Computed values

Q: What does r²SCAN give for ZrTi2Nb (Pmma)?
A: The wavelength of the dip in R(λ) is 430 nm and the reflectivity at the bottom of the spectral dip is 53 %.

Task: estimate the r²SCAN result for Ba3Cu (P4/mmm).
Answer: wavelength of the dip in R(λ) 740 nm and reflectivity at the bottom of the spectral dip 49 %

Task: estimate the r²SCAN result for Y3Cu2Si4 (C2/m).
Answer: wavelength of the dip in R(λ) 410 nm and reflectivity at the bottom of the spectral dip 39 %

Q: What does r²SCAN give for Sr3In (P4/mmm)?
A: The wavelength of the dip in R(λ) is 420 nm and the reflectivity at the bottom of the spectral dip is 36 %.

Q: What does r²SCAN give for YScNiIr (F-43m)?
A: The wavelength of the dip in R(λ) is 480 nm and the reflectivity at the bottom of the spectral dip is 34 %.

Task: estimate the r²SCAN result for Y3MgN (Cmmm).
Answer: wavelength of the dip in R(λ) 700 nm and reflectivity at the bottom of the spectral dip 41 %

Q: What does r²SCAN give for SrCu2As2 (P4/nmm)?
A: The wavelength of the dip in R(λ) is 570 nm and the reflectivity at the bottom of the spectral dip is 27 %.

Task: estimate the r²SCAN result for LaZrCu2 (P4/mmm).
Answer: wavelength of the dip in R(λ) 440 nm and reflectivity at the bottom of the spectral dip 42 %

Q: What does r²SCAN give for YbPdH3 (Pm-3m)?
A: The wavelength of the dip in R(λ) is 630 nm and the reflectivity at the bottom of the spectral dip is 25 %.

Q: What does r²SCAN give for YPt2Ga3 (P6/mmm)?
A: The wavelength of the dip in R(λ) is 410 nm and the reflectivity at the bottom of the spectral dip is 37 %.

Q: What does r²SCAN give for Y4PtSe2S (P2/m)?
A: The wavelength of the dip in R(λ) is 400 nm and the reflectivity at the bottom of the spectral dip is 21 %.

Task: estimate the r²SCAN+rVV10 result for La8IrPt3Te4 (R-3m).
Answer: wavelength of the dip in R(λ) 660 nm and reflectivity at the bottom of the spectral dip 21 %

Q: What does r²SCAN give for ZrRhAuZn (I-4m2)?
A: The wavelength of the dip in R(λ) is 440 nm and the reflectivity at the bottom of the spectral dip is 48 %.

Task: estimate the r²SCAN result for WCr4Ga (F-43m).
Answer: wavelength of the dip in R(λ) 570 nm and reflectivity at the bottom of the spectral dip 58 %

Task: estimate the r²SCAN result for Sc4SbSe2S (P2/m).
Answer: wavelength of the dip in R(λ) 510 nm and reflectivity at the bottom of the spectral dip 27 %

Task: estimate the r²SCAN result for Ti2RuZn (P4/mmm).
Answer: wavelength of the dip in R(λ) 410 nm and reflectivity at the bottom of the spectral dip 50 %

Task: estimate the r²SCAN result for Y3Zn2Al9 (Immm).
Answer: wavelength of the dip in R(λ) 470 nm and reflectivity at the bottom of the spectral dip 60 %

Q: What does r²SCAN give for Mg3Rh3Ga2B (P-62m)?
A: The wavelength of the dip in R(λ) is 450 nm and the reflectivity at the bottom of the spectral dip is 49 %.

Q: What does r²SCAN give for Ti2IrPdCu2In2 (P-4m2)?
A: The wavelength of the dip in R(λ) is 500 nm and the reflectivity at the bottom of the spectral dip is 40 %.

Q: What does r²SCAN give for MgHfGa (P63/mmc)?
A: The wavelength of the dip in R(λ) is 610 nm and the reflectivity at the bottom of the spectral dip is 49 %.

Q: What does r²SCAN give for anti-ThCr2Si2-type Er2BiO2?
A: The wavelength of the dip in R(λ) is 500 nm and the reflectivity at the bottom of the spectral dip is 9 %.

Q: What does r²SCAN give for ordered Ba0.5Sr0.5NiP (P-3m1)?
A: The wavelength of the dip in R(λ) is 390 nm and the reflectivity at the bottom of the spectral dip is 20 %.

Q: What does r²SCAN give for Mg12ZnGa3 (P4/mmm)?
A: The wavelength of the dip in R(λ) is 500 nm and the reflectivity at the bottom of the spectral dip is 79 %.

Q: What does r²SCAN+rVV10 give for YSb2 (Cmce)?
A: The wavelength of the dip in R(λ) is 470 nm and the reflectivity at the bottom of the spectral dip is 42 %.